Relaxed structures from a DFT study of Mg at the Σ9 (221)[1-10] symmetric tilt grain boundary in fcc Ir

They can include metastable forms and reference structures, such as a clean host or a free molecule. Learned potentials proposed many of the starting structures, and made any amorphous part.

A slab (Ir152Mg), relaxed in r2SCAN with the first 24 atoms held:
153
Lattice="5.4376 8.1564 0 -5.4376 8.1564 0 0 0 36.75" pbc="T T F"
Ir -2.041 6.624 16.655
Ir 0.678 6.623 16.655
Ir 3.397 6.624 16.655
Ir 0.678 14.78 16.655
Ir -0.682 4.281 17.218
Ir 2.037 4.28 17.218
Ir -0.681 12.437 17.218
Ir 2.037 12.437 17.218
Ir 0.678 2.099 17.826
Ir -2.041 10.255 17.826
Ir 0.678 10.255 17.826
Ir 3.397 10.255 17.826
Ir -3.401 6.177 18.92
Ir -0.682 6.177 18.92
Ir 2.037 6.177 18.92
Ir -0.681 14.333 18.92
Ir -4.76 8.358 19.527
Ir -2.041 8.359 19.527
Ir 0.678 8.359 19.527
Ir 3.397 8.359 19.527
Ir -0.682 2.546 20.09
Ir -3.401 10.701 20.09
Ir -0.681 10.702 20.09
Ir 2.037 10.702 20.09
Mg 2.028 4.288 5.745
Ir 0.663 1.958 6.476
Ir -2.047 10.113 6.477
Ir 0.664 10.106 6.498
Ir 3.392 10.106 6.499
Ir -3.41 7.943 7.075
Ir -0.694 7.927 7.081
Ir 2.028 7.935 7.067
Ir 4.75 7.928 7.081
Ir -2.05 5.71 7.699
Ir 0.656 5.709 7.665
Ir 3.398 5.71 7.664
Ir 0.666 13.866 7.7
Ir -0.703 3.436 8.205
Ir -0.68 11.593 8.203
Ir 2.027 11.596 8.207
Ir 2.027 3.413 8.275
Ir 0.668 1.137 8.964
Ir -2.045 9.294 8.964
Ir 0.673 9.29 8.959
Ir 3.387 9.29 8.96
Ir -3.408 7.011 9.595
Ir -0.692 7.012 9.61
Ir 2.029 7 9.591
Ir -0.686 15.169 9.609
Ir -2.046 4.749 10.198
Ir 0.671 4.749 10.195
Ir -2.047 12.905 10.194
Ir 0.671 12.905 10.199
Ir -0.69 2.494 10.851
Ir -3.408 10.648 10.864
Ir 2.03 10.648 10.858
Ir -0.687 10.651 10.851
Ir -4.768 8.379 11.487
Ir -2.05 8.379 11.487
Ir 0.669 8.379 11.477
Ir 3.388 8.378 11.477
Ir -3.407 6.124 12.147
Ir -0.689 6.126 12.146
Ir 2.031 6.123 12.139
Ir -0.687 14.282 12.146
Ir -2.046 3.884 12.763
Ir 0.672 3.883 12.766
Ir -2.044 12.039 12.766
Ir 0.674 12.04 12.763
Ir -0.689 1.599 13.398
Ir -3.406 9.753 13.395
Ir -0.684 9.756 13.398
Ir 2.032 9.754 13.4
Ir -4.764 7.484 14.068
Ir -2.047 7.484 14.068
Ir 0.673 7.479 14.068
Ir 3.391 7.478 14.068
Ir -3.405 5.228 14.696
Ir -0.686 5.227 14.695
Ir 2.033 5.226 14.693
Ir -0.687 13.383 14.695
Ir 0.675 2.956 15.315
Ir -2.043 11.113 15.316
Ir 0.675 11.113 15.318
Ir 3.395 11.113 15.318
Ir -3.403 8.847 15.962
Ir -0.683 8.847 15.96
Ir 2.035 8.847 15.96
Ir 4.752 8.847 15.96
Ir -2.041 4.77 20.785
Ir 0.678 4.77 20.785
Ir -2.041 12.926 20.785
Ir 0.678 12.926 20.785
Ir -3.4 7.036 21.428
Ir -0.681 7.036 21.428
Ir 2.038 7.036 21.428
Ir -0.681 15.192 21.428
Ir 0.677 1.149 22.05
Ir -2.042 9.305 22.05
Ir 0.677 9.305 22.05
Ir 3.396 9.305 22.05
Ir -0.682 3.402 22.676
Ir 2.037 3.402 22.676
Ir -0.682 11.559 22.676
Ir 2.037 11.558 22.676
Ir -2.04 5.678 23.345
Ir 0.678 5.678 23.345
Ir 3.397 5.678 23.345
Ir 0.679 13.834 23.345
Ir -3.399 7.965 23.983
Ir -0.68 7.965 23.983
Ir 2.039 7.965 23.983
Ir 4.758 7.965 23.983
Ir 0.678 2.049 24.601
Ir -2.04 10.206 24.601
Ir 0.678 10.206 24.601
Ir 3.397 10.206 24.601
Ir -0.682 4.303 25.27
Ir 2.036 4.303 25.27
Ir -0.682 12.459 25.27
Ir 2.036 12.459 25.27
Ir -2.04 6.573 25.885
Ir 0.679 6.573 25.885
Ir 3.398 6.573 25.885
Ir 0.679 14.729 25.885
Ir -3.397 8.825 26.549
Ir -0.678 8.825 26.549
Ir 2.041 8.825 26.548
Ir 4.759 8.825 26.549
Ir 0.68 2.933 27.143
Ir -2.039 11.09 27.143
Ir 0.68 11.09 27.143
Ir 3.398 11.09 27.143
Ir -3.398 5.228 27.784
Ir -0.679 5.228 27.784
Ir 2.039 5.228 27.783
Ir -0.679 13.384 27.783
Ir -4.759 7.521 28.538
Ir -2.041 7.521 28.538
Ir 0.678 7.521 28.538
Ir 3.397 7.521 28.538
Ir -0.683 1.635 29.047
Ir -3.402 9.792 29.047
Ir -0.683 9.792 29.047
Ir 2.036 9.792 29.047
Ir -2.041 3.852 29.662
Ir 0.678 3.852 29.662
Ir -2.041 12.009 29.662
Ir 0.678 12.009 29.662
Ir -3.399 6.027 30.244
Ir -0.68 6.027 30.244
Ir 2.039 6.027 30.244
Ir -0.68 14.184 30.244
